DFT-r2SCAN run on Mg4NiGa3 (Pmm2) finished: unscreened Drude plasma frequency ħω_p = 5.60 eV, minimum unscreened plasma energy over polarizations = 3.32 eV, energy of the lowest plasmon mode = 13.25 eV, plasmonic FOM (−Re ε/Im ε) at 633 nm = 0.35, solar absorptance of an opaque sample = 30 %, visible light transmission (VLT) through a 10 nm film = 16 %
DFT-r2SCAN run on Cu3Au6Ga2 (P-1) finished: formation energy = -0.07 eV per atom
DFT-r2SCAN run on Cu8Ge2Si (Immm) finished: volume-specific absorption cross-section σ_abs/V of a small sphere in H₂O (400–700 nm) = 20 μm²/μm³, volume-specific absorption cross-section σ_abs/V of a small sphere in H₂O (700–1350 nm) = 3.8 μm²/μm³
r2SCAN+U shifted to the HSE06 gap run on K2FeGeO4 (I-4) finished: lowest photon energy with direct absorption coefficient α_dir ≥ 1 μm⁻¹ = 3.83 eV, computed energy difference ΔE (absorption onset minus band gap) = 1.02 eV, lowest photon energy with direct absorption coefficient α_dir ≥ 10 μm⁻¹ = 5.51 eV, α_dir(589 nm) = 0.00 per μm, maximum theoretical PV efficiency for a 0.5-micrometer-thick absorber (direct absorption only) = 0.4 %
DFT-r2SCAN run on TiPt2Au (Pmmn) finished: absorptive part of the interband relative permittivity at 3 eV = 25, absorptive part of the interband relative permittivity at 5 eV = 7.3
DFT-r2SCAN run on Ti11Co4Al9 (Cmmm) finished: 3d-projected electron count per Ti site in the occupied bands = 3.0, barycentre of the filled part of the Ti 3d band referenced to the Fermi energy = -1.89 eV, 3d-projected electron count per Co site in the occupied bands = 7.9, barycentre of the filled part of the Co 3d band referenced to the Fermi energy = -2.44 eV, 3p-projected electron count per Al site in the occupied bands = 2.5, barycentre of the filled part of the Al 3p band referenced to the Fermi energy = -3.11 eV
DFT-r2SCAN run on PtAu3Zn8 (Fmmm) finished: volume-specific absorption cross-section σ_abs/V of a small sphere in H₂O (400–700 nm) = 18 μm²/μm³, volume-specific absorption cross-section σ_abs/V of a small sphere in H₂O (700–1350 nm) = 2.6 μm²/μm³
DFT-r2SCAN run on La2Pd2Ge (C2/c) finished: average Bader charge of La = 1.41 e, average Bader charge of Pd = -0.95 e, average Bader charge of Ge = -0.92 e